Simulation summary

## NaUZrSe4 (Imma)
r2SCAN+rVV10 results
unsigned quadrupole coupling constant (QCC) of Zr: 10.8 MHz
Zr NQR frequency ν_NQR (highest line): 2.91 MHz